[DFT-PBEsol] a single Zn adatom at an A step (with a square microfacet) of Os(0001) (remark: the same calculation in r2SCAN+rVV10 missed its lab check on metal adatoms): ΔE_ads at the bottom of the step, from the free atom (negative for exothermic adsorption) = -2.866 eV